r²SCAN+rVV10 run on Ag(111)/monolayer HfS₂ contact finished: work of separation without relaxation = 0.740 J/m2, monolayer–substrate separation = 2.559 angstrom, contact work function = 4.473 eV, sheet-induced vacuum level shift = 0.554 eV